Simulation summary

We ran optB86b-vdW on SnMnCd (P4/nmm) (remark: not the ground state) and found that its N(E) within ~0.4 eV of EF is 0.733 states/eV per atom and its largest local magnetic moment (spin contribution) is 3.326 Bohr magnetons.
We ran HSE06 on Al6NiRu5 (P4/mmm) and found that its N(E) within ~0.4 eV of EF is 0.512 states/eV per atom.